Within DD-RSH-CAM, Rb4SSe (P4/mmm) is found to have a computed minimum direct energy gap of 3.959 eV. ScGaN2 (P-3m1) was studied in evGW@r²SCAN, where its computed minimum direct energy gap equals 2.294 eV.